{"formula": "ReAl₆", "sg": "No. 63", "case": "Re interstitial", "xc": "r2SCAN", "remark": "not checked against measurements; a lower path may exist", "migration volume along a [Å^3]": -3.1, "attempt frequency for hops along the a axis (Vineyard theory) [THz]": 0.88, "imaginary mode frequency at the transition state (absolute value), hop along a [THz]": 1.0}
{"formula": "β-Si₃N₄(0001) terminated with 6.0 NH₂ and 6.0 NH groups per nm²", "case": "reaction N-H* + Mn(iPr-amd)2 → N-Mn(iPr-amd)* + HiPr-amd (first ligand exchange; iPr-amd = N,N'-diisopropylacetamidinato), periodic surface cell, 1.50 nm²", "xc": "HSE06-D3(BJ)//r2SCAN+rVV10", "remark": "not checked against measurements", "reactant adsorption energy (negative if bound) [eV]": -1.16, "E(separated products) − E(separated reactants) [eV]": 0.11, "reaction energy from separated reactants to separated products, best site found [eV]": -0.27, "energy of reaction from isolated reactants to adsorbed products, before any product desorbs [eV]": -0.83, "desorption energy of the gas-phase product [eV]": 0.94}
{"formula": "gallium vacancy near the interface of Al₂SiO₅ with the (0001) surface of GaN", "case": "depth 3.5 Å in GaN, interface 1, Ga-polar (0001) surface of GaN facing Al₂SiO₅, 4 N first neighbours, Fermi level at GaN VBM, relative to α-Ga", "xc": "HSE06", "remark": "one site in one model; includes a wider rearrangement of the stack; a hybrid's energy for a metal is a doubtful reference; not checked against measurements", "E_f (q = +1) [eV]": 5.53}
{"formula": "Zn₃MgSe₄", "sg": "No. 215", "case": "substitutional vanadium impurity at the Mg site, ordered alloy", "xc": "HSE06", "remark": "this method missed its lab check on levels", "full width at half maximum of the emission band at 300 K for hole capture at charge 0 [eV]": 0.35}
{"formula": "amorphous In-Ga oxide (In:Ga = 1:2)", "case": "O atom (neighbours Ga at 1.86 Å (which has 4 O), Ga at 1.96 Å (5 O), Ga at 2.17 Å (5 O), In at 2.28 Å (7 O)), defect-free, quenched sample 1, 1 eV broadening, energy scale calibrated to ZnO's measured peak", "xc": "LAK with a full core hole on r2SCAN geometries", "remark": "not checked against measurements; a learned potential made the glass", "absolute height of the 1st of 4 peaks in the oxygen K-edge absorption spectrum [Mb]": 1.04, "σ_peak (O K-edge, 2nd of 4 peaks) [Mb]": 0.99, "O K-edge XAS peak height (absolute cross section, 3rd of 4 peaks) [Mb]": 0.75, "σ_abs at the 4th of 4 O K-edge maxima [Mb]": 0.46}
{"formula": "GaN", "case": "substitutional Ca impurity at the Ga site neighboring an interstitial H atom, lowest-energy configuration for each charge state", "xc": "DD-r2SCAN", "remark": "not checked against measurements", "relaxation volume of the defect with charge 0 [Å^3]": 12.9, "biaxial strain coefficient of the formation energy, (001) plane, tensile strain positive, charge state q = 0 [meV/%]": -288, "minimum ∂E_form/∂ε over orientations, uniaxial tension along [100] with lateral relaxation, charge state 0 [meV/%]": -103, "strain sensitivity of the defect formation energy under [100] uniaxial tensile stress, signed maximum over orientations (q = 0) [meV/%]": -94}
{"formula": "bare (110) surface of rutile TiO₂", "case": "surface Ti atom (bonded to 5 O, and to C of the adsorbate; 0.9 Å below the adsorbate-free surface's top heavy atom) beside the adsorbed product of the step ZnEt2 → ZnEt* + Et*, surface coverage 0.87 nm⁻²", "xc": "PBEsol ΔSCF on r2SCAN+rVV10 geometries", "remark": "its lab check passed, but had no case like this; its calibration, in a metal, may not carry over; the product may have lower forms; less sure, as electrons probably drifted into a level that the hole pulls down; less sure for a transition metal in a compound", "Ti 2p3/2 core-level binding energy (CLBE, from the surface's pre-adsorption vacuum level, aligned to one measured peak) [eV]": 462.89}
{"formula": "AlN", "case": "substitutional Co impurity at the Al site, charge -2, spin 1, about C1 symmetry, nucleus: N with 3 Al at 1.81 Å and 1 Co at 2.14 Å, 2.14 Å from the atom with the most spin", "xc": "HSE06", "¹⁴N A-tensor eigenvalue of smallest magnitude [MHz]": 1.61, "intermediate-magnitude principal value of the ¹⁴N hyperfine tensor [MHz]": 1.91, "A(¹⁴N) principal value (largest in magnitude) [MHz]": 3.54, "part of the ¹⁴N hyperfine constant a_iso due to core-electron spin polarization [MHz]": 0.00}